When the fcc Cu(111) / 4 atomic planes of bcc Ta(110) / hcp Ru(0001) junction (bottom-to-top order, 25:18:22 commensurate interface supercell (surface cells per layer), max. strain 1.4%, layer-to-layer twist of close-packed rows 10°, then 5°) is calculated with r2SCAN meta-GGA (remark: an idealized interface), the interfacial separation between Ta and the overlying Ru is 2.29 Å and the shortest tantalum–ruthenium distance between the tantalum and the ruthenium on top of it is 2.57 Å.

When the reaction [C6H5S]* + MoO2Cl2 → Cl* + [C6H5S]MoO2Cl at a full inhibitor layer of benzenethiol (bound by PhSH + NH2* → C6H5S* + NH3; 3.4 per nm²), less one molecule per cell, on a-Si3N4 surface bearing 4.3 NH2 groups and 4.3 NH groups per nm² (cell footprint 1.16 nm², gas pressure set to 10 Pa) is calculated with transition-state theory on rev-vdW-DF2//r2SCAN+rVV10 (remark: not checked against measurements; its edge-sharing tetrahedra may be unusually reactive; one patch of a glass that a learned potential made; the slab has a lower form; with estimated vibrations), the log10(r_net / s⁻¹) per site at 250 °C, competing reactions neglected is -10.9, the log10(r_net / s⁻¹) per site at 400 °C, competing reactions neglected is -8.5 and the log10(r_net / s⁻¹) per site at 550 °C, competing reactions neglected is -7.0.